Relaxed structures from a DFT study of an In vacancy near the interface of HfO2 on In-terminated InAs(001)

They can include metastable forms and reference structures, such as a clean host or a free molecule. Learned potentials proposed many of the starting structures, and made any amorphous part.

A periodic cell (As40H2Hf42In47O95, charge -1), relaxed in r2SCAN:
226
Lattice="12.2171 0 0 0 12.2171 0 -0.5656 0.4822 28.2393" pbc="T T T"
O 0.936 0.696 0.07
In 5.906 3.227 0.242
In 12.109 2.739 0.303
In 8.61 6.875 0.43
In 9.299 11.901 0.457
In 2.876 0.06 0.817
In 2.76 6.53 0.78
As 10.66 7.963 1.639
As 1.223 4.63 1.744
As 7.361 4.889 1.734
As 7.357 10.802 1.796
As 10.389 1.605 1.865
As 4.548 8.028 1.873
As 4.562 1.67 1.982
As 1.289 10.634 2.095
In 2.933 3.301 3.34
In 8.875 3.306 3.297
In 11.954 6.255 3.27
In 9.009 9.28 3.285
In 12.003 0.129 3.433
In 5.852 6.289 3.428
In 5.982 0.101 3.492
In 2.928 9.215 3.591
As 1.346 1.739 4.832
As 10.47 4.727 4.84
As 7.438 1.758 4.918
As 1.41 7.529 4.942
As 7.454 7.833 4.868
As 10.46 10.806 4.914
As 4.175 4.966 4.96
As 4.447 10.827 5.02
In 2.835 0.195 6.385
In 8.965 0.176 6.448
In -0.081 3.339 6.441
In 5.785 3.349 6.356
In 8.951 6.271 6.365
In 12.084 9.201 6.369
In 5.887 9.206 6.567
As 1.521 5.051 7.672
As 4.158 7.547 7.657
As 10.559 1.715 7.869
As 4.317 1.771 7.909
As 7.373 4.803 7.9
As 10.499 7.754 7.918
As 1.375 10.783 7.88
As 7.461 10.834 7.972
In 8.986 3.267 9.328
In 2.736 3.386 9.349
In 5.847 0.181 9.386
In -0.117 6.212 9.398
In 5.782 6.395 9.372
In 2.973 9.191 9.352
In -0.182 12.314 9.373
In 9.004 9.264 9.491
As 7.444 1.734 10.792
As 1.285 1.714 10.855
As 10.424 4.817 10.929
As 4.402 10.797 10.926
As 4.294 4.852 10.966
As 1.332 7.838 10.995
As 7.389 7.774 11.005
As 10.65 10.716 10.972
In 8.944 12.28 12.17
In 5.969 3.331 12.289
In 2.819 12.368 12.325
In 11.917 3.201 12.357
In 2.782 6.344 12.604
In 8.918 6.285 12.572
In 5.949 9.357 12.573
In 0 9.347 12.734
As 4.486 1.682 13.646
As 10.222 1.698 13.728
As 7.713 10.818 13.921
As 1.227 4.604 14.006
As 7.334 4.698 14.115
As 10.568 7.671 14.155
As 4.287 7.962 14.164
As 1.518 11.075 14.214
In 5.989 12.371 15.107
In 3.072 3.17 15.216
In 11.825 0.434 15.297
In 8.517 2.731 15.492
In 11.507 5.551 15.507
In 5.585 6.103 15.479
In 9.394 9.464 15.681
In 3.234 9.733 15.932
O 11.063 10.809 16.039
O 10.063 4.143 16.134
O 3.911 4.906 16.062
O 5.155 10.827 16.225
O 6.678 1.706 16.443
O 2.721 1.72 16.607
O -0.151 2.005 16.785
H 8.219 9.329 16.939
O 9.414 1.704 17.19
O 1.568 9.269 17.305
O 5.612 6.343 17.646
O 10.902 8.356 17.581
O 11.782 5.373 17.69
O 8.427 6.541 17.659
Hf -0.273 10.118 17.729
Hf 10.703 3.229 17.826
O 4.128 9.064 17.809
Hf 1.451 1.701 18.023
Hf 3.862 5.298 18.065
Hf 5.678 10.374 18.176
Hf 5.838 1.824 18.275
O 4.694 3.37 18.305
O 0.785 11.95 18.289
O 2.272 3.926 18.549
Hf 10.235 6.726 18.501
O 7.528 11.407 18.529
O 4.901 12.297 18.495
O 10.117 10.902 18.618
O 2.289 6.55 18.693
Hf 9.079 0.502 18.803
Hf 7.07 6.812 18.996
O 6.906 8.892 19
Hf 2.574 8.686 19.075
O 0.104 3.094 19.206
O 9.745 4.598 19.156
O 7.55 2.037 19.273
Hf 0.759 5.165 19.439
O 10.026 2.128 19.649
O 2.595 1.301 19.678
O 0.458 9.621 19.672
Hf 8.635 9.966 19.724
O 2.895 10.599 19.753
O 9.02 7.788 19.864
O 4.354 5.127 20.046
O 11.754 6.869 19.975
O 7.228 5.081 20.078
Hf 3.465 3.231 20.234
O 4.335 7.923 20.183
O 5.332 10.466 20.243
Hf 8.464 3.512 20.327
O 5.042 1.907 20.427
Hf 1.215 11.506 20.399
Hf 4.231 12.137 20.461
O 11.723 12.53 20.577
O 8.994 11.857 20.749
O 2.133 4.919 20.988
Hf 11.531 2.384 21.108
O 1.836 7.869 21.112
O 10.218 9.543 21.24
Hf -0.062 8.424 21.268
O -0.298 4.547 21.392
Hf 3.456 6.52 21.411
O 6.875 7.313 21.475
Hf 5.609 8.914 21.498
O 7.668 9.775 21.697
O 1.225 2.529 21.825
O 2.638 12.18 21.826
O 5.803 12.357 21.899
O 9.72 3.244 21.994
O 6.966 3.297 22.033
O 8.875 5.86 22.042
Hf 8.872 7.964 22.016
Hf 10.566 11.518 22.088
O 0.396 10.457 22.168
O 3.722 2.932 22.278
Hf 6.899 5.314 22.338
O 4.993 5.621 22.507
Hf 5.5 1.973 22.595
O 10.855 7.451 22.65
O 11.18 1.175 22.713
Hf 10.556 5.102 22.815
O 4.223 8.069 22.777
Hf 1.411 4.479 22.885
Hf 2.31 1.461 23.23
O 5.581 10.117 23.234
Hf 7.15 11.418 23.158
O 2.726 5.893 23.314
O 9.032 12.265 23.421
O 0.08 5.644 23.84
Hf 9.841 1.947 24
O 8.602 8.067 23.977
O 10.837 10.626 24.048
O 4.082 1.062 24.085
O 6.691 1.067 24.085
O 11.096 3.517 24.135
O 1.005 0.423 24.35
O 1.871 3.171 24.318
O 6.845 5.361 24.346
Hf 4.531 6.152 24.426
Hf 0.72 10.59 24.378
Hf 4.263 9.264 24.562
O 9.823 5.746 24.678
O 0.385 8.583 24.698
O 2.742 10.588 24.712
Hf 10.593 7.829 24.808
O 8.38 3.035 24.877
O 7.756 10.541 24.962
O 5.761 7.826 25.067
O 3.191 7.655 25.259
O 4.131 4.542 25.407
O 10.646 0.95 25.538
Hf 11.574 4.805 25.732
Hf 7.477 8.589 25.732
Hf 9.611 11.208 25.662
Hf 7.005 1.831 25.945
Hf 8.257 4.878 25.898
O 9.711 9.137 26.046
Hf 3.912 12.262 26.001
Hf 1.353 7.364 26.108
O 5.043 10.442 26.061
O 1.367 5.33 26.195
Hf 0.358 0.991 26.312
Hf 2.543 3.666 26.29
O 11.527 6.82 26.256
O 0.221 11.1 26.328
O 2.427 1.454 26.452
O 8.221 0.497 26.642
O 0.252 3.109 26.593
O 8.093 6.764 26.618
O 5.28 1.269 26.69
O 6.909 3.642 26.969
O 10.011 4.351 26.958
H 2.888 6.715 27.418
O 1.016 8.452 27.742
O 6.935 8.913 27.667
O 10.088 11.185 27.674
O 3.493 11.503 27.857
O 3.395 4.04 27.981
In -0.415 10.001 28.192
In 5.174 10.104 28.229

A periodic cell (As40H2Hf42In47O95, charge -1), relaxed in r2SCAN:
226
Lattice="12.2171 0 0 0 12.2171 0 -0.5656 0.4822 28.2393" pbc="T T T"
O 0.941 0.647 0.067
In 12.023 2.713 0.243
In 5.916 3.234 0.241
In 8.693 6.892 0.434
In 9.304 11.879 0.466
In 2.787 6.495 0.74
In 2.846 12.197 0.866
As 1.187 4.586 1.596
As 7.397 4.895 1.715
As 10.753 7.931 1.719
As 4.572 8.05 1.754
As 7.362 10.801 1.814
As 4.547 1.648 1.946
As 10.378 1.587 1.879
As 1.301 10.534 2.171
In 2.853 3.268 3.179
In 8.89 3.331 3.313
In -0.015 6.202 3.317
In 5.872 6.366 3.304
In 9.004 9.244 3.272
In 12.046 0.134 3.406
In 5.964 0.116 3.493
In 2.957 9.026 3.6
As 3.964 5.144 4.709
As 1.328 1.784 4.816
As 10.52 4.761 4.827
As 7.296 1.901 4.919
As 7.41 7.856 4.866
As 10.341 10.934 4.865
As 2.057 6.929 5.016
As 4.418 10.799 4.975
In 2.841 0.221 6.301
In 8.924 6.271 6.295
In 8.836 0.309 6.431
In 5.62 3.489 6.412
In -0.103 3.353 6.465
In 5.852 9.253 6.577
In 11.687 9.624 6.69
As 4.174 7.575 7.712
As 1.499 5.006 7.766
As 10.525 1.731 7.871
As 4.254 1.779 7.916
As 7.346 4.858 7.893
As 10.447 7.721 7.94
As 1.406 10.853 7.905
As 7.446 10.867 7.968
In 8.947 3.283 9.312
In 5.831 0.209 9.373
In 2.69 3.361 9.405
In -0.108 6.229 9.436
In 5.774 6.413 9.408
In 2.959 9.182 9.378
In 12.006 12.361 9.401
In 8.956 9.284 9.511
As 7.423 1.75 10.796
As 1.257 1.707 10.917
As 10.39 4.834 10.924
As 4.385 10.82 10.922
As 4.288 4.845 10.983
As 7.373 7.786 11.037
As 1.319 7.855 11.028
As 10.636 10.721 10.973
In 8.927 12.292 12.159
In 5.961 3.344 12.307
In 11.877 3.223 12.371
In 2.808 12.36 12.351
In 2.782 6.343 12.611
In 8.909 6.294 12.591
In 5.93 9.382 12.582
In -0.018 9.362 12.755
As 4.48 1.684 13.655
As 10.203 1.697 13.735
As 7.708 10.831 13.923
As 1.217 4.61 14.008
As 7.331 4.703 14.132
As 10.561 7.675 14.169
As 4.28 7.968 14.167
As 1.509 11.075 14.237
In 5.982 12.376 15.115
In 3.064 3.174 15.219
In 11.814 0.437 15.301
In 8.511 2.733 15.502
In 11.506 5.556 15.515
In 5.58 6.109 15.482
In 9.384 9.47 15.684
In 3.232 9.731 15.94
O 11.057 10.808 16.042
O 10.065 4.142 16.137
O 3.905 4.911 16.063
O 5.154 10.824 16.228
O 6.679 1.707 16.448
O 2.72 1.721 16.607
O -0.15 2.002 16.786
H 8.204 9.33 16.936
O 9.416 1.701 17.192
O 1.569 9.262 17.309
O 5.613 6.341 17.649
O 10.901 8.353 17.583
O 11.784 5.372 17.693
O 8.43 6.538 17.662
Hf -0.272 10.114 17.73
Hf 10.705 3.226 17.828
O 4.132 9.059 17.812
Hf 1.452 1.696 18.024
Hf 3.864 5.295 18.069
Hf 5.681 10.371 18.179
Hf 5.841 1.823 18.281
O 4.696 3.367 18.307
O 0.789 11.945 18.287
Hf 10.237 6.724 18.505
O 7.532 11.403 18.531
O 4.906 12.294 18.497
O 2.275 3.923 18.552
O 10.121 10.897 18.619
O 2.293 6.547 18.695
Hf 9.082 0.498 18.805
Hf 7.072 6.807 18.999
O 6.909 8.887 19.005
Hf 2.578 8.681 19.079
O 0.107 3.09 19.204
O 9.748 4.595 19.159
O 7.554 2.032 19.277
Hf 0.763 5.163 19.44
O 10.03 2.124 19.65
O 2.6 1.296 19.676
O 0.463 9.617 19.672
Hf 8.64 9.963 19.727
O 2.901 10.596 19.753
O 9.024 7.783 19.866
O 4.359 5.123 20.05
O 11.759 6.867 19.976
O 7.231 5.075 20.08
Hf 3.466 3.226 20.238
O 4.342 7.919 20.185
O 5.338 10.463 20.245
Hf 8.469 3.506 20.33
O 5.046 1.903 20.43
Hf 1.221 11.502 20.398
Hf 4.237 12.134 20.464
O 11.728 12.526 20.574
O 8.999 11.851 20.749
O 2.138 4.92 20.988
Hf 11.537 2.379 21.108
O 1.843 7.867 21.113
O 10.225 9.539 21.241
Hf -0.056 8.422 21.271
O -0.292 4.542 21.388
Hf 3.463 6.518 21.413
O 6.88 7.308 21.475
Hf 5.618 8.911 21.499
O 7.676 9.769 21.699
O 1.236 2.526 21.818
O 2.644 12.177 21.826
O 5.812 12.354 21.901
O 9.726 3.238 21.993
O 6.971 3.292 22.037
O 8.88 5.854 22.041
Hf 8.878 7.959 22.016
Hf 10.574 11.514 22.088
O 0.403 10.452 22.165
O 3.729 2.931 22.279
Hf 6.904 5.308 22.336
O 5 5.62 22.512
Hf 5.504 1.968 22.6
O 10.859 7.442 22.645
O 11.194 1.169 22.713
Hf 10.561 5.096 22.809
O 4.235 8.066 22.78
Hf 1.417 4.476 22.882
Hf 2.314 1.458 23.231
O 5.593 10.113 23.236
Hf 7.16 11.417 23.164
O 2.731 5.892 23.314
O 9.041 12.267 23.415
O 0.084 5.643 23.835
Hf 9.856 1.937 24.004
O 8.613 8.055 23.979
O 10.845 10.623 24.045
O 4.089 1.06 24.081
O 6.697 1.06 24.092
O 11.111 3.51 24.123
O 1.876 3.17 24.312
O 6.86 5.358 24.349
O 1.014 12.626 24.346
Hf 4.534 6.151 24.428
Hf 0.729 10.58 24.378
Hf 4.278 9.263 24.565
O 9.831 5.729 24.678
O 0.39 8.57 24.683
O 2.752 10.58 24.72
Hf 10.604 7.814 24.804
O 8.393 3.024 24.88
O 7.779 10.533 24.962
O 5.77 7.823 25.086
O 3.197 7.655 25.248
O 4.14 4.531 25.394
O 10.657 0.94 25.544
Hf 11.589 4.792 25.72
Hf 7.498 8.582 25.733
Hf 9.633 11.197 25.673
Hf 8.259 4.872 25.891
Hf 7.019 1.821 25.951
O 9.732 9.124 26.046
Hf 3.916 12.268 26.005
Hf 1.359 7.353 26.093
O 5.067 10.451 26.055
O 1.374 5.315 26.178
Hf 0.376 0.977 26.317
Hf 2.555 3.656 26.286
O 11.534 6.804 26.252
O 0.216 11.079 26.323
O 2.437 1.461 26.429
O 0.253 3.086 26.579
O 8.12 6.756 26.627
O 8.234 0.485 26.651
O 5.29 1.268 26.693
O 6.92 3.636 26.969
O 10.025 4.322 26.955
H 2.899 6.7 27.37
O 1.026 8.438 27.727
O 7.007 8.933 27.674
O 10.097 11.165 27.689
O 3.49 11.505 27.85
O 3.413 4.066 27.968
In -0.401 9.986 28.208
In 5.219 10.125 28.201

A periodic cell (As40H2Hf42In47O95, charge -1), relaxed in r2SCAN:
226
Lattice="12.2171 0 0 0 12.2171 0 -0.5656 0.4822 28.2393" pbc="T T T"
In 5.946 3.256 0.307
In 11.819 3.19 0.351
In 8.57 6.883 0.389
In 9.302 11.922 0.479
In 3.068 0.211 0.587
In 2.689 6.713 0.82
As 10.561 8.057 1.521
As 1.2 4.785 1.802
As 7.432 4.884 1.75
As 4.706 7.979 1.795
As 7.345 10.847 1.786
As 10.48 1.602 1.865
As 4.542 1.71 2.049
As 1.102 10.287 2.501
In 11.791 6.413 3.154
In 8.991 3.349 3.328
In 8.972 9.29 3.265
In 2.935 3.396 3.393
In 6.092 0.194 3.507
In 11.995 0.152 3.549
In 5.892 6.209 3.48
In 3.457 9.475 3.494
As 1.114 8.411 4.214
As 1.35 1.807 4.848
As 7.447 1.914 4.927
As 10.538 4.846 4.866
As 7.435 7.863 4.872
As 10.269 10.95 4.912
As 4.087 5.102 5.013
As 4.629 11.013 5.168
In 5.734 3.473 6.295
In 11.969 9.468 6.302
In 2.837 0.299 6.429
In 8.952 6.339 6.383
In 8.89 0.324 6.483
In -0.042 3.42 6.478
In 5.956 9.235 6.647
As 1.56 5.105 7.72
As 4.179 7.605 7.684
As 4.363 1.844 7.922
As 10.574 1.791 7.876
As 7.376 4.849 7.892
As 10.564 7.83 7.866
As 1.383 10.851 7.876
As 7.497 10.9 8.025
In 8.989 3.331 9.319
In 2.76 3.434 9.35
In 2.979 9.238 9.344
In -0.165 0.162 9.367
In 5.85 0.231 9.399
In -0.094 6.283 9.389
In 5.798 6.428 9.368
In 9.067 9.308 9.477
As 7.463 1.781 10.794
As 1.304 1.765 10.859
As 10.438 4.875 10.916
As 4.401 10.84 10.929
As 4.322 4.888 10.978
As 7.421 7.818 10.983
As 1.351 7.886 11.004
As 10.685 10.766 10.978
In 8.968 12.328 12.146
In 11.924 3.251 12.339
In 5.987 3.369 12.29
In 2.82 12.406 12.319
In 5.96 9.38 12.544
In 8.931 6.324 12.561
In 2.799 6.376 12.592
In 0.017 9.38 12.733
As 4.499 1.709 13.639
As 10.24 1.732 13.724
As 7.71 10.867 13.891
As 1.238 4.638 14.001
As 7.347 4.733 14.121
As 10.58 7.699 14.151
As 4.31 7.981 14.159
As 1.538 11.1 14.215
In 5.981 12.39 15.102
In 3.069 3.18 15.2
In 11.835 0.437 15.275
In 8.522 2.761 15.474
In 11.515 5.572 15.498
In 5.582 6.112 15.482
In 9.359 9.517 15.604
In 3.24 9.738 15.915
O 11.067 10.805 16.013
O 10.078 4.158 16.134
O 3.916 4.903 16.073
O 5.159 10.839 16.226
O 6.669 1.713 16.45
O 2.728 1.732 16.602
O -0.15 1.993 16.791
H 8.261 9.307 16.923
O 9.405 1.723 17.173
O 1.577 9.253 17.289
O 10.927 8.33 17.596
O 11.79 5.356 17.695
O 5.609 6.33 17.659
O 8.426 6.515 17.653
Hf -0.276 10.093 17.695
Hf 10.709 3.225 17.816
O 4.13 9.061 17.801
Hf 1.458 1.694 18.013
Hf 3.87 5.275 18.075
Hf 5.677 10.371 18.168
Hf 5.834 1.812 18.271
O 4.687 3.352 18.327
O 0.802 11.934 18.272
Hf 10.236 6.703 18.488
O 7.529 11.393 18.483
O 4.897 12.289 18.513
O 2.272 3.904 18.564
O 10.121 10.889 18.575
O 2.295 6.53 18.704
Hf 9.076 0.488 18.761
Hf 7.076 6.798 18.993
O 6.906 8.878 18.984
Hf 2.577 8.673 19.058
O 0.102 3.082 19.212
O 9.744 4.578 19.163
O 7.544 2.015 19.276
Hf 0.759 5.15 19.44
O 10.024 2.106 19.642
O 0.466 9.609 19.649
O 2.585 1.27 19.682
Hf 8.643 9.948 19.685
O 2.908 10.573 19.773
O 9.017 7.759 19.852
O 11.748 6.842 19.975
O 4.348 5.101 20.067
O 7.228 5.055 20.08
O 4.339 7.905 20.177
O 5.35 10.46 20.245
Hf 3.443 3.214 20.255
Hf 8.47 3.48 20.323
Hf 1.217 11.5 20.357
O 5.023 1.898 20.459
Hf 4.231 12.12 20.476
O 11.719 12.523 20.55
O 8.991 11.826 20.681
O 2.125 4.906 21
Hf 11.537 2.357 21.101
O 1.83 7.854 21.105
Hf -0.069 8.407 21.24
O 10.225 9.522 21.193
O -0.296 4.522 21.41
Hf 3.445 6.512 21.402
O 6.88 7.298 21.452
Hf 5.617 8.903 21.486
O 7.682 9.757 21.689
O 1.244 2.522 21.811
O 2.619 12.167 21.837
O 5.776 12.343 21.931
O 9.727 3.202 22.002
O 6.965 3.276 22.034
O 8.877 5.834 22.046
Hf 8.88 7.953 21.996
Hf 10.543 11.506 22.037
O 0.391 10.447 22.14
O 3.703 2.924 22.321
Hf 6.894 5.3 22.296
O 4.996 5.63 22.507
Hf 5.493 1.967 22.607
O 10.857 7.429 22.641
O 11.249 1.139 22.726
Hf 10.556 5.076 22.819
O 4.199 8.063 22.762
Hf 1.416 4.45 22.898
Hf 2.283 1.44 23.226
O 5.59 10.081 23.231
Hf 7.154 11.405 23.18
O 2.727 5.866 23.319
O 9.007 12.318 23.281
O 0.081 5.612 23.855
O 10.771 10.581 23.948
Hf 9.835 1.912 23.961
O 8.599 8.022 23.959
O 4.046 1.041 24.105
O 6.678 1.057 24.106
O 11.104 3.484 24.148
O 6.846 5.323 24.329
Hf 0.662 10.537 24.302
O 1.804 3.128 24.37
Hf 4.525 6.131 24.422
Hf 4.238 9.225 24.534
O 1.079 12.603 24.464
O 9.83 5.704 24.69
O 0.378 8.544 24.679
O 2.689 10.511 24.724
Hf 10.587 7.787 24.806
O 8.412 3.002 24.91
O 7.821 10.55 24.941
O 5.75 7.805 25.042
O 3.182 7.608 25.271
O 4.146 4.495 25.385
O 10.643 0.933 25.517
Hf 11.601 4.745 25.724
Hf 7.48 8.604 25.679
Hf 9.729 11.163 25.73
Hf 8.2 4.88 25.855
Hf 3.921 12.212 25.947
Hf 7.022 1.793 25.968
O 9.699 9.085 26.036
O 5.059 10.45 25.988
Hf 1.337 7.354 26.128
O -0.105 11.01 26.142
O 1.359 5.271 26.217
O 11.545 6.768 26.249
Hf 0.341 0.954 26.328
Hf 2.591 3.66 26.313
O 2.449 1.466 26.59
O 8.046 6.754 26.584
O 8.254 0.467 26.653
O 5.292 1.184 26.683
O 0.162 2.998 26.815
O 6.902 3.62 26.967
O 10.009 4.432 27.003
H 2.789 6.708 27.477
O 6.934 8.936 27.608
O 1.02 8.566 27.696
O 10.093 11.173 27.753
O 3.495 11.411 27.817
O 3.45 4.054 27.984
In 5.233 10.127 28.183
In -0.246 10.262 28.224
O 0.556 12.518 28.21

A periodic cell (As40H2Hf42In47O95, charge -1), relaxed in r2SCAN:
226
Lattice="12.2171 0 0 0 12.2171 0 -0.5656 0.4822 28.2393" pbc="T T T"
In 5.731 9.612 -0.002
O 1.052 0.707 0.083
In 5.894 3.208 0.19
In 0.164 2.697 0.425
In 8.6 6.863 0.406
In 9.314 11.909 0.425
In 2.83 6.539 0.744
In 2.915 12.196 0.904
As 10.665 7.973 1.56
As 7.324 4.887 1.683
As 10.444 1.626 1.778
As 1.324 4.677 1.816
As 7.387 10.799 1.781
As 4.558 8.028 1.923
As 4.625 1.645 1.951
As 1.311 10.544 2.092
In 8.888 3.301 3.152
In 12.037 6.423 3.244
In 9.024 9.258 3.235
In 12.024 0.098 3.305
In 3.131 3.357 3.319
In 6.011 0.082 3.482
In 5.85 6.236 3.45
In 2.843 9.091 3.666
As 1.488 1.651 4.643
As 10.39 4.862 4.647
As 7.479 7.821 4.848
As 7.495 1.791 4.89
As 10.532 10.786 4.857
As 4.429 10.809 4.976
As 4.197 4.987 5.062
As 1.442 7.39 5.106
In 12.09 3.296 5.807
In 8.762 12.137 6.176
In 5.822 3.36 6.299
In -0.075 9.168 6.286
In 2.852 0.162 6.391
In 8.939 6.27 6.388
In 5.877 9.202 6.502
As 4.196 7.571 7.677
As 4.35 1.758 7.875
As 7.394 4.777 7.913
As 10.522 7.765 7.888
As 1.349 10.793 7.872
As 7.457 10.807 8
As 11.098 2.272 8.127
As 0.646 4.119 8.2
In 5.807 6.388 9.346
In 2.98 9.217 9.312
In 5.844 0.193 9.377
In 9.025 3.363 9.397
In -0.073 12.362 9.431
In 2.785 3.142 9.504
In 9.038 9.233 9.49
In 11.891 6.257 9.56
As 7.485 1.722 10.765
As 4.281 4.841 10.931
As 10.661 10.742 10.943
As 4.422 10.783 10.925
As 1.352 7.813 10.969
As 7.395 7.766 11.011
As 1.335 1.609 11.081
As 10.339 4.841 11.134
In 5.974 3.318 12.249
In 8.941 12.259 12.175
In 11.917 3.193 12.428
In 2.905 12.271 12.452
In 2.779 6.319 12.605
In 5.962 9.351 12.566
In 8.838 6.332 12.696
In -0.011 9.33 12.703
As 4.541 1.677 13.677
As 10.204 1.676 13.747
As 7.732 10.787 13.93
As 1.241 4.602 14.036
As 7.282 4.679 14.137
As 4.281 7.961 14.146
As 10.569 7.686 14.185
As 1.5 11.018 14.257
In 6.032 12.352 15.125
In 3.092 3.158 15.223
In 11.821 0.431 15.311
In 8.508 2.731 15.502
In 11.509 5.556 15.514
In 5.557 6.108 15.482
In 9.411 9.445 15.74
In 3.227 9.714 15.942
O 10.057 4.147 16.128
O 3.887 4.915 16.062
O 11.057 10.817 16.055
O 5.155 10.815 16.22
O 6.691 1.699 16.459
O 2.706 1.707 16.599
O -0.159 2.014 16.782
H 8.181 9.353 16.946
O 9.411 1.708 17.198
O 1.551 9.257 17.318
O 5.594 6.35 17.642
O 8.417 6.552 17.649
O 10.872 8.374 17.575
O 11.772 5.384 17.688
Hf -0.274 10.13 17.742
Hf 10.693 3.236 17.828
O 4.114 9.067 17.811
Hf 1.441 1.709 18.02
Hf 3.846 5.299 18.067
Hf 5.669 10.378 18.175
Hf 5.83 1.83 18.282
O 4.678 3.369 18.289
O 0.772 11.957 18.285
O 2.257 3.926 18.546
Hf 10.221 6.734 18.5
O 7.516 11.415 18.537
O 4.891 12.3 18.489
O 10.105 10.913 18.626
O 2.277 6.552 18.699
Hf 9.067 0.512 18.814
Hf 7.057 6.817 18.988
O 6.893 8.896 19
Hf 2.559 8.689 19.085
O 0.091 3.102 19.204
O 9.737 4.61 19.151
O 7.541 2.044 19.282
Hf 0.745 5.174 19.441
O 2.579 1.301 19.676
O 10.015 2.14 19.652
O 0.444 9.632 19.679
Hf 8.624 9.972 19.725
O 2.879 10.606 19.752
O 9.01 7.796 19.857
O 4.34 5.121 20.041
O 11.744 6.882 19.969
O 7.215 5.084 20.058
Hf 3.444 3.232 20.237
O 4.322 7.923 20.176
O 5.313 10.466 20.236
Hf 8.457 3.522 20.329
O 5.026 1.913 20.418
Hf 1.206 11.52 20.406
Hf 4.219 12.14 20.456
O 11.71 12.538 20.575
O 8.977 11.864 20.763
O 2.119 4.924 20.985
Hf 11.522 2.396 21.11
O 1.824 7.879 21.112
O 10.207 9.551 21.241
Hf -0.075 8.434 21.273
O -0.308 4.559 21.39
Hf 3.442 6.522 21.405
O 6.861 7.315 21.458
Hf 5.598 8.917 21.49
O 7.655 9.775 21.685
O 1.219 2.535 21.822
O 2.63 12.19 21.827
O 5.801 12.362 21.876
O 6.956 3.304 22.018
O 9.715 3.256 21.993
O 8.861 5.86 22.026
Hf 8.859 7.965 22.01
Hf 10.56 11.527 22.091
O 0.39 10.466 22.165
O 3.715 2.937 22.274
Hf 6.878 5.32 22.32
O 4.97 5.617 22.487
Hf 5.493 1.975 22.582
O 10.84 7.455 22.64
O 11.164 1.187 22.707
Hf 10.542 5.113 22.817
O 4.221 8.068 22.771
Hf 1.391 4.496 22.887
Hf 7.147 11.423 23.137
Hf 2.306 1.473 23.236
O 5.571 10.128 23.221
O 2.712 5.903 23.309
O 9.032 12.265 23.438
O 0.065 5.657 23.848
Hf 9.843 1.958 24.011
O 8.583 8.085 23.964
O 10.841 10.633 24.047
O 4.088 1.065 24.065
O 6.686 1.068 24.064
O 11.086 3.531 24.142
O 0.978 0.432 24.333
O 1.856 3.186 24.309
O 6.796 5.387 24.32
Hf 4.535 6.164 24.411
Hf 0.725 10.596 24.372
Hf 4.257 9.275 24.555
O 9.801 5.773 24.653
O 0.374 8.59 24.685
O 2.745 10.612 24.697
O 8.356 3.049 24.842
Hf 10.577 7.839 24.8
O 7.738 10.554 24.947
O 5.748 7.839 25.06
O 3.178 7.67 25.24
O 4.113 4.571 25.415
O 10.657 0.957 25.537
Hf 9.598 11.22 25.636
Hf 7.458 8.61 25.724
Hf 11.527 4.812 25.756
Hf 6.999 1.838 25.917
Hf 8.236 4.894 25.881
O 9.691 9.153 26.034
Hf 3.913 12.271 25.994
Hf 1.343 7.358 26.084
O 5.041 10.439 26.058
O 1.338 5.331 26.215
Hf 0.374 0.99 26.309
Hf 2.529 3.678 26.274
O 11.506 6.836 26.251
O 0.262 11.108 26.33
O 2.43 1.465 26.377
O 8.218 0.508 26.617
O 0.23 3.111 26.611
O 8.069 6.785 26.591
O 5.277 1.284 26.677
O 6.885 3.647 26.933
O 9.936 4.406 26.91
H 2.929 6.707 27.381
O 10.116 11.216 27.64
O 1.036 8.443 27.719
O 6.92 8.917 27.666
O 3.506 11.507 27.85
O 3.365 4.002 27.984
In -0.403 9.997 28.162
